{"compound": "CuAl3", "space_group": "P4/mmm", "system": "neutral Al vacancy (next to 8 Al and 4 Cu), 32-atom cell, Cu-rich", "method": "optB86b-vdW", "remark": "doubtful: it includes the strain energy of another functional's geometry", "E_form [eV]": 0.98}
{"compound": "Al5AsSb4", "space_group": "No. 160", "system": "(11-20) surface plane, 4.3-Å-thick slab", "method": "DFT-PBE", "remark": "doubtful: it includes the strain energy of another functional's geometry", "surface formation energy [J/m²]": 0.45}
{"compound": "TiGe2O6", "space_group": "No. 5", "system": "(001) surface plane, 5.8-Å-thick slab", "method": "DFT (LDA)", "conduction band minimum below the vacuum level [eV]": 4.60}
{"compound": "HgCdAsI", "space_group": "No. 160", "system": "(11-20) surface plane, 8.9-Å-thick slab", "method": "DFT (LDA)", "conduction band minimum below the vacuum level [eV]": 4.06}
{"compound": "Cd2HgS3", "space_group": "P3m1", "system": "neutral Hg-on-S antisite (site 1 of 6), 36-atom cell, from the pure elements", "method": "DFT-PBE", "remark": "doubtful: it includes the strain energy of another functional's geometry", "E_form [eV]": 3.20}
{"compound": "KNaF2", "space_group": "R-3m", "system": "(11-20) surface, 8.7 Å film", "method": "DFT-PBEsol", "surface formation energy [J/m²]": 0.45}
{"compound": "ZnMg2O3", "space_group": "No. 164", "system": "neutral missing Zn atom, 24-atom supercell", "method": "revPBE", "total magnetization of the cell [μ_B]": 1.997, "maximum site-projected spin moment [μ_B]": 0.221}
{"compound": "AgInTe2", "space_group": "R3m", "system": "(11-20) surface, 4.7 Å film", "method": "DFT-PBE", "surface formation energy [J/m²]": 0.14}
{"compound": "HfZr3N4", "space_group": "Pm-3m", "system": "neutral H interstitial, 32-atom cell", "method": "DFT-PBEsol", "N(E) within ~0.4 eV of E_F [states/eV per atom]": 0.296}
{"compound": "HfWN2", "space_group": "P-6m2", "method": "DFT-PBEsol", "cell length a [Å]": 2.918, "unit-cell edge length c [Å]": 5.849, "ρ [g/cc]": 15.02, "mean nearest-neighbor separation [Å]": 2.189, "shortest interatomic distance [Å]": 2.145}
{"compound": "GaInN2", "space_group": "No. 115", "method": "WC", "remark": "doubtful: it includes the strain energy of another functional's geometry", "energy of mixing ΔE_mix (reference states: InN and GaN, both in space group F-43m) [meV atom⁻¹]": 45.80}
{"compound": "Bi3SbSe3Te3", "system": "As-for-Se substitution (next to 3 Bi) in a sheet, substitution level 1/6", "method": "DFT-r2SCAN", "substitution energy [eV]": 1.56}
{"compound": "Cu4Zr2ScHfSi8", "space_group": "No. 107", "method": "DFT (LDA)", "N(E) within ~0.4 eV of E_F [states/eV per atom]": 0.411}
{"compound": "Bi4S3Se3", "system": "two-dimensional crystal", "method": "rVV10", "ionisation energy [eV]": 5.50}
{"compound": "Al3In2As4P", "space_group": "No. 44", "method": "MACE-MPA-0 (machine-learned potential)", "formation energy from the elements [eV per atom]": -0.39}
{"compound": "TiSnS4", "space_group": "P2/m", "system": "Ga substituting for Sn, 1 in 4", "method": "DFT-PBE", "N(E) within ~0.4 eV of E_F [states/eV per atom]": 0.239}
{"compound": "wurtzite AlN", "space_group": "P63mc", "system": "neutral H interstitial, 36-atom cell", "method": "HSE06@PBE", "calculated maximum bandgap in the neighbourhood of the Fermi energy [eV]": 2.315, "calculated energy gap between occupied and unoccupied states [eV]": 2.054, "total magnetization of the cell [μ_B]": 1, "maximum site-projected spin moment [μ_B]": 0.186, "experiment": "undoped AlN (hexagonal, P63mc): band gap 6.0 eV"}
{"compound": "BAlN2", "system": "(11-20)-oriented film, roughly 9 angstroms thick, using the ordered phase's crystallographic axes, outermost aluminum atoms replaced by antimony", "method": "optB88-vdW", "conduction band minimum below the vacuum level [eV]": 1.94}
{"compound": "RbCsSCl6", "space_group": "No. 216", "system": "Ga-for-S substitution, substitution level 1/4", "method": "DFT-PBEsol", "cell length a [Å]": 9.995, "average distance from the dopant site to its 6 nearest neighbors [Å]": 2.377, "change in average atomic volume [%]": -0.442}
{"compound": "HfSeTe", "space_group": "No. 156", "method": "PBE+D3(BJ)", "cell length a [Å]": 3.796, "unit-cell edge length c [Å]": 19.13, "ρ [g/cc]": 8.036, "mean nearest-neighbor separation [Å]": 2.732, "average interlayer spacing [Å]": 6.376}
{"compound": "2H-tin(IV) sulfide", "space_group": "No. 164", "system": "two-dimensional crystal, 1 layer thick", "method": "PBE+D3", "conduction band minimum below the vacuum level [eV]": 5.38, "experiment": "SnS2 (P-3m1): electron affinity 4.2 eV"}
{"compound": "Co2NiSi6", "space_group": "No. 71", "system": "(100) surface plane, 3.8-Å-thick slab", "method": "DFT (LDA)", "work function Φ [eV]": 4.90}
{"compound": "PbSn4Te5", "space_group": "I4/mmm", "system": "Sb substituting for Sn (site 2 of 2), 25% Sb", "method": "DFT-r2SCAN", "remark": "doubtful: the cells may differ in a second way, such as a distortion that only some of them made, so their differences needn't come from the stated change", "cell length a [Å]": 4.536, "unit-cell edge length c [Å]": 31.91, "average distance from the dopant site to its 6 nearest neighbors [Å]": 3.182, "change in average atomic volume [%]": -0.216}
{"compound": "Ga5Pd", "space_group": "No. 140", "system": "Pb-for-Ga substitution (2-fold site), substitution level 1/20", "method": "DFT-r2SCAN", "cell length a [Å]": 6.494, "unit-cell edge length c [Å]": 10.14, "average distance from the dopant site to its 2 nearest neighbors [Å]": 2.677, "change in average atomic volume [%]": 4.394}
{"compound": "GaTeCl", "space_group": "No. 58", "system": "two-dimensional crystal, 3-layer stack", "method": "HSE06@PBE", "calculated direct gap E_g,dir [eV]": 3.007}
{"compound": "Ta2Mo2CN", "space_group": "I-4m2", "method": "DFT-PBEsol", "bulk modulus K [GPa]": 283}
{"compound": "SnSiO4", "space_group": "No. 141", "system": "(110) surface plane, 4.6-Å-thick slab", "method": "PBE+D3(BJ)", "ionisation energy [eV]": 7.88}
{"compound": "FeGa3", "space_group": "P42/mnm", "method": "DFT-PBEsol", "calculated direct gap E_g,dir [eV]": 0.612}
{"compound": "GeSi4", "space_group": "No. 8", "system": "Al-for-Si substitution (site 1 of 8), substitution level 1/24", "method": "DFT-PBE", "cell length a [Å]": 6.803, "length of lattice vector b [Å]": 3.930, "unit-cell edge length c [Å]": 16.09, "average distance from the dopant site to its 4 nearest neighbors [Å]": 2.449, "change in average atomic volume [%]": 0.866}
{"compound": "SrAg2", "system": "(110) film, about 8 Å thick, with Al for the outermost Ag", "method": "DFT-PBE", "mean nearest-neighbor separation [Å]": 2.851, "distance between the outermost atomic planes [Å]": 7.044, "substituent–host nearest-neighbor distance in the film [Å]": 2.576}
{"compound": "SnGe3O8", "space_group": "No. 71", "method": "vdW-DF-cx", "remark": "doubtful: it includes the strain energy of another functional's geometry", "energy of mixing ΔE_mix (reference states: SnO2 and GeO2, both in space group P42/mnm) [meV atom⁻¹]": 32.55}
{"compound": "Al3Ga2", "space_group": "No. 12", "system": "(010) surface plane, 7.4-Å-thick slab", "method": "DFT-PBE", "surface formation energy [J/m²]": 0.71}